Computed values

| formula | space group | case | method | remark | result |
|---|---|---|---|---|---|
| single Nb-for-Al substitution in the surface plane of NiAl(110) with mixed Al/Ni termination | - | - | r²SCAN+rVV10 on rescaled rev-vdW-DF2 geometries | the same calculation in rev-vdW-DF2 missed its lab check on pure metals | substitution energy of Nb for Al relative to bulk Nb and bulk Al 1.41 eV; E_seg (vs. equivalent site 4.2 Å deep, negative when this site is preferred) -0.24 eV |
| gas-phase dissociation Co(CO)(NO)(py) → Co(NO)(py) + CO | - | py: pyridine | B2GP-PLYP-D3(BJ)//ωB97X-D3(BJ) | not checked against measurements; the double hybrid and the other functionals disagree | bond dissociation energy at 0 K -3.50 eV |
| Si | Fd3̄m, #227 | ordered substitutional alloy with Sn occupying 1/16 of the Si sites, neutral Si₁₅Sn supercell, space group F4̄3m | r2SCAN meta-GGA | good to about 1 Å³ | ΔV per Sn atom vs. the undoped host 12.7 Å^3 |
| TaN | P6̄2m, #189 | brittle cleavage parallel to the (0001) crystallographic plane, ε-phase structure, cut dividing one atomic plane's atoms between the two faces, terminations N versus mixed Ta/N | r2SCAN meta-GGA | r2SCAN probably overstates the clean faces' magnetism; this cut was chosen for its relaxed work, and a flat one may break fewer bonds | normal traction Tn at rigid opening δ = 1.05 Å 39.9 GPa; normal traction Tn at rigid opening δ = 1.4 Å 21.0 GPa; normal traction Tn at rigid opening δ = 1.9 Å 12.1 GPa; normal traction Tn at rigid opening δ = 2.6 Å 6.27 GPa; normal traction Tn at rigid opening δ = 3.6 Å 1.95 GPa |
| TiN | Fm3̄m, #225 | migration of the antimony interstitial | r2SCAN meta-GGA | - | Q_Bader(Sb), lowest-energy state -0.88 e; local magnetic moment on Sb in the most stable configuration 0 Bohr magnetons; relaxation volume in the lowest-energy state 32.8 Å^3; closest Sb-Ti contact in the lowest-energy structure 2.42 Å; closest Sb-N contact in the lowest-energy structure 2.84 Å |
| gas-phase formation of TaH₂I₃ and SiH₃I from TaHI₄ and SiH₄ via ligand exchange | - | - | ωB97M-V//ωB97X-D3(BJ) | not checked against measurements | enthalpy of activation at 298 K (singlet pathway, from separated reactants) 77.6 kJ/mol |
| hydroxylated monoclinic HfO2(-111), with 2.3 terminal OH and 2.3 bridging OH per nm² | - | surface Hf atom (bonded to 6 O, and to N of the adsorbate; 1.8 Å below the adsorbate-free surface's top heavy atom) beside the adsorbed product of the step O-Zr(C5H5)(NMe2)2* + H2O → O-Zr(C5H5)(NMe2)(OH)* + HNMe2 (earlier: ZrCp(NMe2)3 binds at O-H and loses NMe2 as HNMe2), coverage 0.76 per nm² | PBEsol ΔSCF on r²SCAN+rVV10 geometries | its lab check passed, but had no case like this; its calibration, in a metal, may not carry over; the product may have lower forms; less sure for a transition metal in a compound | Hf 4f7/2 core-level binding energy (CLBE, from the surface's pre-adsorption vacuum level, aligned to one measured peak) 20.98 eV |
| Sc at the symmetric Σ17 [001] tilt grain boundary with (530) boundary plane in bcc Mo | - | area per solute atom of 0.87 nm² | RPBE | the same calculation in r2SCAN missed its lab check | minimum segregation energy over all sites, relative to a substitutional site in bulk Mo (negative if bound) -0.45 eV |
| wurtzite AlN | P63mc | interstitial Ti, charge +2, 2 unpaired electrons, no free-carrier scattering, 1e20 defects/cm³, averaged over directions | HSE06 (partly with r²SCAN force constants) + T-matrix and Boltzmann transport | the same calculation in r2SCAN missed its lab check on dopants that give free carriers; the defect's scattering is probably a little low; leaves out scattering by the defect's spin or reorientation | lattice thermal conductivity κL at 200 K 227 W/(m K); lattice thermal conductivity κL at 400 K 115 W/(m K); lattice thermal conductivity κL at 600 K 81.5 W/(m K) |
| gaseous SnBr4 | - | name: tin tetrabromide | binary-encounter-Bethe (BEB) theory on Hartree-Fock orbitals with an ωB97M-V threshold | this method missed its lab check | peak total electron-impact ionisation cross-section 18.5 Å² |
| hydroxyl-covered (0001) face of alpha-Al₂O₃ bearing 15.3 bridged OH groups per square nanometre | - | O atom (in AlHO; bonded to H and Al) of the adsorbed product of the step (O)2AlMe* + H2O → (O)2Al(OH)* + CH4 (earlier: AlMe3 monomer binds at O-H and loses Me as CH4, then the grafted group loses Me as CH4 to another O-H), 0.73 nm⁻² coverage | PBEsol ΔSCF on r²SCAN+rVV10 geometries | its lab check passed, but had no case like this; the product may have lower forms | XPS chemical shift of O 1s from the substrate component 1.44 eV |
| hexagonal La₂O₃ | - | nitrogen-aluminum pair (NO–AlLa), q = +4, 4-coordinate O site, point group C1 | HSE06 at r²SCAN's lattice | - | average distance between the defect N atom and 2 neighboring O atoms 1.335 Å; average distance between the defect Al atom and 3 neighboring O atoms 1.763 Å |
| amorphous Ga2O3 | - | Ga atom (neighbours O at 1.80, 1.82, 1.83 and 1.85 Å; nearest metal Ga at 3.00 Å; 4.55 Å from the defect) at an O vacancy holding one H (charge 0; as H on metal; the missing O was bonded to 3 Ga; nearest metals Ga at 1.6 Å, Ga at 1.8 Å, Ga at 2.3 Å, Ga at 3.3 Å and Ga at 3.7 Å) | HSE06 on r²SCAN geometries | not checked against measurements; a learned potential made the glass; this method's Ga and In couplings were 30 to 70% too small in two measured radicals; the isotropic part lacks core polarization; this form is never the stable one in HSE06 | ⁶⁹Ga isotropic HFC constant 94.0 MHz; principal value of A(⁶⁹Ga) with the smallest magnitude 90.0 MHz; ⁶⁹Ga HFC tensor principal value of intermediate magnitude 90.0 MHz; principal value of A(⁶⁹Ga) with the largest magnitude 101 MHz |
| silicon dangling bond back-bonded to three silicon atoms near the interface of SiO₂ with Si(001) (model #3) | - | 0.8 Å into the Si from interface 2, total charge 0, reaction: Si• + HF → Si-F + H | r²SCAN+rVV10 + transition-state theory with a kT/h prefactor | one path at one site in one model; the released atom ends up bonded, not free; not checked against measurements | lg(kf/s⁻¹), ZPE-corrected, at 125 °C 1.9; lg(kf/s⁻¹), ZPE-corrected, at 400 °C 6.7 |
| SiMe3(NMe2) adsorbed on Ge(110), with one H on each top Ge atom | - | coverage 0.74 × 10¹⁴ cm⁻², molecular state | RPBE-D3//r²SCAN+rVV10 | not checked against measurements | E_ads (negative for stable adsorption) -0.43 eV |
| acetic acid adsorbed on α-quartz SiO2(0001) with 9.7 F per nm² | - | coverage 0.70 × 10¹⁴ cm⁻², molecular state | ωB97M-V//r²SCAN+rVV10 | not checked against measurements | E_ads (negative for stable adsorption) -0.44 eV |
| GaSb (F-43m) at 6.25% C occupancy of the Sb site (1.1×10²¹ C atoms per cm³) | - | ordered neutral dopants, undoped-host lattice (r2SCAN+rVV10), site sym. -43m | r2SCAN meta-GGA | not checked against measurements | mean radius R1 of the first coordination shell of C 2.078 Å; magnitude of the C off-centring from the lattice site 0.00 Å; average distance from the original host atom to its nearest neighbors before substitution 2.643 Å |
| zinc blende InSb | - | palladium interstitial (Pdᵢ), under the most favourable growth conditions for the dopant, Δμ_Pd = -0.9 eV relative to the elemental phase | r²SCAN+rVV10 with HSE06 band edges | an unsure finite-size correction; a lower state may be missing; not checked against measurements | formation energy at the VBM for charge state 0 1.35 eV; defect formation enthalpy with the Fermi energy at midgap 1.35 eV |
| freestanding Hf₀.₅Zr₀.₅O₂ membrane with (100) faces and 6 cation layers, derived from the polar oIII polymorph (Pca2_1) | - | polar c axis, alternate Hf and Zr layers, 1 × 2 in-plane cell, bare surfaces, 1 Zn-for-Hf substitution and 1 O vacancy per 51 Å² cell, dopants in the next-to-outermost cation plane at the face that had the lower vacuum level before doping | r²SCAN on r²SCAN+rVV10 geometries | not checked against measurements | doping energy with wurtzite ZnO as Zn reservoir and monoclinic HfO₂ as product phase 1.030 eV per Zn; doping-induced change in the vacuum-level step (face with the higher undoped vacuum level minus face with the lower) -0.40 eV |
| Mg segregant at the O-terminated Ir(111)/SiO₂(0001) coincidence interface (SiO₂ as α-quartz) | - | one solute atom per 0.83 nm², with SiO₂ strained -0.4% and -0.4% to fit a 13:4 surface-cell match at 13.9° rotation | r2SCAN meta-GGA | not checked against measurements; an idealized interface, with no sites tried inside the SiO2; the partner has distorted; a lower, rearranged form isn't counted | minimum segregation energy over all sites, relative to a substitutional site in bulk Ir (negative if bound) -3.03 eV |
| V_O–H pair near the orthorhombic Hf₀.₅Zr₀.₅O₂(100)/amorphous SiO₂ heterointerface | - | a-SiO₂ side of interface 1, d = 5.7 Å | HSE06 hybrid DFT | one site in one model; the passivant doesn't stay bonded at the defect | net spin polarization N↑ − N↓ in charge state +3 0.00 Bohr magnetons; shortest bond distance from the H atom, to a neighbouring O, charge state +3 0.968 Å; IAO charge on the hydrogen atom (q = +3) 0.45 e |
| amorphous indium-gallium oxide (1:5 In:Ga) | - | O atom (neighbours Ga at 1.89 Å (which has 4 O), Ga at 1.89 Å (4 O), Ga at 1.91 Å (5 O)), defect-free quenched configuration #1, spectral broadening 1 eV, measured ZnO peak used as the energy calibration standard | r²SCAN with half a core hole | not checked against measurements; a learned potential made the glass | maximum cross-section σ_max of the 1st of 4 O K-edge absorption peaks 1.02 Mb; O K-edge absorption cross section at the 2nd of 4 peaks 1.21 Mb; O K-edge XAS peak height (absolute cross section, 3rd of 4 peaks) 1.09 Mb; O K-edge XAS intensity at the top of peak 4 of 4 (as a cross section) 0.50 Mb |
| MoSi₂ | I4/mmm, #139 | migration of the fluorine interstitial | r2SCAN meta-GGA | not checked against measurements | classical (001) in-plane migration barrier (no ZPE) 0.56 eV; migration energy Em within the (001) plane including zero-point energy 0.54 eV |
| freestanding ZrO₂ membrane with (001) faces and 6 cation layers, derived from the polar oIII polymorph (Pca2_1) | - | polarization along c, 1×2 surface cell, positive and negative polar surfaces bearing 2 OH⁻ and 2 H⁺ respectively, Ga-doped (2 on Zr sites, with 1 O vacancy, per 53 Å² cell), dopants in the surface cation layer on the positive side | r²SCAN+rVV10 | not checked against measurements; includes a lasting rearrangement of the host | average bond-vector change from doping in cation layer 1, counting from the positively polarized face 0.46 Å; average bond-vector change from doping in cation layer 2, counting from the positively polarized face 0.14 Å; average bond-vector change from doping in cation layer 3, counting from the positively polarized face 0.05 Å; average bond-vector change from doping in cation layer 4, counting from the positively polarized face 0.02 Å; average bond-vector change from doping in cation layer 5, counting from the positively polarized face 0.01 Å; average bond-vector change from doping in cation layer 6, counting from the positively polarized face 0.00 Å |